Compound  Space group  Case  Functional  Formation energy of a 5 nm particle, from slabs that a learned potential relaxed and DFT didn't [eV per atom]
Zn9GeS10  C2221  -  r²SCAN, with faces that a learned potential relaxed and DFT didn't  -0.785
In₃Al₃SiS₈  P222  -  PBEsol, with faces that a learned potential relaxed and DFT didn't  -0.715
Nb₅Tl₂Te₂  I4/mmm  -  r²SCAN+rVV10, with faces that a learned potential relaxed and DFT didn't  -0.021
Fe₂RuHg  P4₂/mcm  -  r²SCAN, with faces that a learned potential relaxed and DFT didn't  0.474
c-zirconium(IV) nitride  I-43d  -  r²SCAN, with faces that a learned potential relaxed and DFT didn't  -1.532
SrCu₂GeSe₄  P3₁21  face: (1 0 0)  r²SCAN+rVV10, with faces that a learned potential relaxed and DFT didn't  -0.691
Sc₃In₂N₂  R-3m  -  r²SCAN, with faces that a learned potential relaxed and DFT didn't  -1.208
AgHg₂AlO₄  P2/c  -  PBEsol, with faces that a learned potential relaxed and DFT didn't  -0.985
Ba₃VO₅  P4/mmm  -  r²SCAN, with faces that a learned potential relaxed and DFT didn't  -2.809
ordered MgTe₀.₇₅Se₀.₂₅  R32  -  r²SCAN+rVV10, with faces that a learned potential relaxed and DFT didn't  -0.897
ordered spinel lithium ferrite  -  -  r²SCAN+U, with faces that a learned potential relaxed and DFT didn't  -1.663
Hf₇TeO₁₆  P2₁  face: (1 1 -4)  r²SCAN, with faces that a learned potential relaxed and DFT didn't  -3.335